Simulation summary

Calculations on sulvanite copper niobium selenide with WC yield an effective mass of electrons of 1.05 m₀.

With LAK, we obtain for YGaN2 (space group P-4m2) (+1.5% biaxial strain in the (110) plane) an effective mass of electrons of 0.24 m₀.